{"formula": "Pt3S2Se4", "sg": "C2/m", "xc": "PBE+D3(BJ)", "E_form [eV/atom]": -0.40}
{"formula": "HfZrTi2O8", "sg": "Pmm2", "case": "In substituting for Ti (site 1 of 2), 1 in 4", "xc": "vdW-DF-cx", "remark": "doubtful", "M_tot per cell [μB]": 0.158, "largest local magnetic moment (spin contribution) [μB]": 0.037}
{"formula": "Sn2S3Se", "sg": "Pm", "case": "sheet, 1 layer", "xc": "rev-vdW-DF2", "cleaving energy [J/m^2]": 0.33}
{"formula": "Ca2 N2 Zn1(100)", "sg": "I4/mmm", "case": "8.9 Å thin film", "xc": "LDA", "E_vac − E_F [eV]": 3.51}
{"formula": "As1 Mg2 Na2 Sb1(110)", "sg": "Pmma", "case": "9.0 Å thin film", "xc": "PBEsol", "nearest-neighbor distance averaged over all atoms [Å]": 2.779, "distance between the top and bottom atomic planes of the slab [Å]": 6.906, "minimum atomic pair distance r_min [Å]": 2.531}
{"formula": "titania", "case": "(110) thin film, thickness of about 10 Å, with substitution of the outermost O by S", "xc": "PBE", "total magnetic moment per atom [μB per atom]": 0.02}
{"formula": "Hf1 N2 Ta1(11-20)", "sg": "P-6m2", "case": "7.6 Å thin film", "xc": "PET-OMat-S (machine-learned potential)", "surface energy [J/m^2]": 2.08}
{"formula": "Mo1 Si6 W2(001)", "sg": "C222", "case": "19.8 Å thin film", "xc": "PBE", "E_vac − E_F [eV]": 4.24}